* interface-adjacent O vacancy for o-HfO₂(100) on a-SiO₂, 5.0 Å into the amorphous SiO2 from interface 1, total charge 0, reaction: Si-Si + a free H atom → Si• + H-Si, or a bridge of H: HISS (remark: one path at one site in one model; an end point may not be fully relaxed; may include a change elsewhere in the stack; the climb out of an intermediate well exceeds this barrier; more than one step, with one saddle converged; not checked against measurements) energy barrier from the initial state to the transition state 0.06 eV
* reaction Rh(EtCp)(chd)* → Rh(cyclo[C(CHCH3)CHCHCHCH])(chd)* + H* on Rh(211) precovered with 1.1 (EtCp) per nm², 1.78 nm² cell, chd: 1,3-cyclohexadiene: harmonic transition-state theory on RPBE//rev-vdW-DF2 (remark: an adsorbate's ring lies on the surface, and has nearly left its metal; DFT didn't follow the whole path; may be too fast, as any rise to the separated fragments isn't counted; the reactant is unbound in this method, so this means little) log10 of the forward rate constant in s⁻¹ at 200 °C 6.9, log10 of the forward rate constant in s⁻¹ at 300 °C 8.1, log10 of the forward rate constant in s⁻¹ at 400 °C 8.9
* amorphous In-Ga-Zn-O (In:Ga:Zn = 3:2:1), O atom (of a hydroxyl; neighbours Zn at 2.03 Å (which has 4 O), In at 2.23 Å (5 O), In at 2.24 Å (6 O); H at 0.969 Å; 0.97 Å from the defect) at interstitial H (charge +1; as a hydroxyl; nearest metals Zn at 2.3 Å, In at 2.4 Å, In at 2.6 Å, In at 2.7 Å and In at 3.5 Å): HSE06 on r2SCAN geometries (remark: such values missed their lab check; a learned potential made the glass) ¹⁷O QCC (C_Q) -5.36 MHz, electric field gradient asymmetry parameter 0.41
* zinc-blende boron nitride, nearest-neighbor C(N)–C(N) pair, in its lowest form at each charge: HSE06 hybrid DFT (remark: not checked against measurements) charge-state +1 relaxation volume, Fermi level pinned to the valence band edge 4.5 Å³, relaxation volume for q = +1, EF at the CBM 5.1 Å³, minimum dE_f/dε over defect orientations for biaxial tensile strain in the (001) plane, q = +1, EF at the VBM -221 meV/%, maximum dE_f/dε over defect orientations for biaxial tensile strain in the (001) plane, q = +1, EF at the VBM -94 meV/%, dE_f/dε for uniaxial stress ∥ [110] (ε > 0 in tension, q = +1, EF = E_VBM, min. over orientations) -129 meV/%, maximum strain derivative of the defect formation energy over orientations, uniaxial tension along [110], charge state +1, Fermi level at the VBM 34 meV/%
* substrate-free graphene, one impact of a neutral 15 eV Ar atom, incident along the normal, on a line that passes 1.10 Å from C at the top and 1.11 Å from C at the top, slab at 0 K, depths below the host's highest atom, negative above it: r2SCAN molecular dynamics (remark: one trajectory, not a mean) potential energy gain after 86.9 fs 6.56 eV, potential energy gain after 128.4 fs 6.69 eV
* gas-phase abstraction Ru(cymene)(chd) + H → Ru(cyclo[C(C(CH3)2)CHCHC(CH3)CHCH])(chd) + H2, chd: 1,3-cyclohexadiene, cymene: p-cymene: ωB97X-D3(BJ) ΔrS(298 K, 1 bar) 29.0 J/(mol K)
* copper substituting for aluminum at the coincidence interface of Al₃Sc(111) with Si-terminated zinc-blende (3C) SiC(111), one solute atom per 1.16 nm², matched at 4:13 surface cells, rotated by 13.9°, SiC strained by 4.1% and 4.1%: r2SCAN meta-GGA (remark: this method missed its lab check; an idealized interface, with no sites tried inside the SiC; the conductor would break within itself first; includes a transfer of charge that parted faces wouldn't have) Δ(2γ_int) per solute atom in the Rice-Wang model, solute on the SiC fracture surface (negative = embrittling) 1.68 eV, change in ideal work of separation per unit area on solute segregation, solute remaining on the SiC surface 0.23 J m-2
* one Al adatom at the A step of Zr(0001), the step with a square microfacet: transition-state theory on RPBE with PBEsol's prefactor (remark: the same calculation in r2SCAN+rVV10 missed its lab check on barriers; the program warned about an electronic state; the slab's magnetism may be an artefact; the prefactor is assumed, and may be tenfold off; only a scale, as the barrier is under 3 kT) exchange rate per path for step descent at 400 °C 2.1e+11 s⁻¹
* bare (011̄2) facet of Cr₂O₃, reaction Cr(HCOO)* + HCOOH(g) → Cr(HCOO)2* + H* (on O) at a top Cr atom (originally bonded to 5 O), 1.32 nm² cell: rev-vdW-DF2//r2SCAN+rVV10 (remark: not checked against measurements; a state may be metastable) energy of reaction for ligand uptake -1.58 eV
* amorphous In-Ga-O with In:Ga = 1:2, O atom (bonded to 3 Ga; 2.87 Å from the defect) at an O vacancy holding one H (charge -1; as H on metal; the missing O was bonded to 3 Ga; nearest metals Ga at 2.0 Å, Ga at 2.0 Å, Ga at 2.6 Å, In at 3.2 Å and Ga at 3.3 Å): r2SCAN meta-GGA (remark: not checked against measurements; a learned potential made the glass; metals trap two of the electrons, and in HSE06 such forms are almost never as stable as charge +1; without the cell's charged background, about 0.2 eV higher per unit of positive charge; with the core hole its sign may differ) initial-state O 1s binding energy relative to the average for oxygen in the defect-free film 0.18 eV, change in the atom's initial-state O 1s binding energy on introducing the defect -0.08 eV
* gas-phase reaction Hf(NMe2)3(acac) → Hf(NMe2)2(acac) + NMe2, acac: acetylacetonato: a collision-limit estimate on r2SCAN-D4//PBE0-D3(BJ) (remark: not checked against measurements) log10 of an upper bound on the high-pressure rate constant in s⁻¹ at 200 °C -9.6, log10 of an upper bound on the high-pressure rate constant in s⁻¹ at 300 °C -4.4, log10 of an upper bound on the high-pressure rate constant in s⁻¹ at 400 °C -0.7
* one Cl atom on free-standing monolayer h-BN with an O-substituted single B vacancy (its 3 rim atoms replaced by O), at the transition state for passing through: RPBE-D3(0) on r2SCAN+rVV10 geometries (remark: bonds of the sheet break open) total spin magnetic moment 1 μB
* amorphous Si:H at 10 at.% H concentration (cell composition H₁₂Si₁₀₈), reaction Si-Si + H2S → Si-SH + H-Si of one molecule with one Si-Si bond, at one 2.35 Å bond picked for a low transition state, with the attacked Si bonded to 4 Si, and the leaving Si to 4 Si at angles of 99°, 104° and 119° to the bond, in the product: r2SCAN+rVV10 (remark: a learned potential made the glass; other bonds change too) net charge on the attacked Si by Bader partitioning 0.72 e, QTAIM charge of the leaving Si atom 0.23 e, q_Bader(S of the molecule) -0.66 e, QTAIM charge of the transferred H atom -0.73 e
* gas-phase abstraction Hf(N(CH3)2)3Cp + H → Hf(CH3NCH2)(N(CH3)2)2Cp + H2: ωB97X-D3(BJ) doublet TS entropy relative to isolated reactants (T = 298 K, p = 1 bar) -97.9 J/(mol K), zero-point vibrational energy contribution to the enthalpy of activation from separated reactants along the doublet path -4.6 kJ mol⁻¹
* reaction SiH3N(CH3)2* → SiH2N(CH3)2* + H* on Si-terminated PtSi(011) (axes b < a < c) precovered with 3.8 CH3 per nm², 1.58 nm² cell: harmonic transition-state theory on rev-vdW-DF2 (remark: this method missed its lab check on clean surfaces' barriers; any barrier to entering the layer is left out; may be too fast, as any rise to the separated fragments isn't counted) log10 of the reactive sticking probability at 300 °C, assuming no blocking by the layer -1.0
* splitting of SiH₄* into SiH₃* and H* on Si-terminated RhSi(011) in the MnP structure type, indexed with b < a < c, precovered by 15.2 Si per square nanometre, 1.58 nm² cell: optB88-vdW//rev-vdW-DF2 (remark: the same calculation in rev-vdW-DF2 missed its lab check on clean surfaces' barriers; it binds differently on the clean surface) change in transition-state energy from the clean surface, with both energies relative to the gas 0.74 eV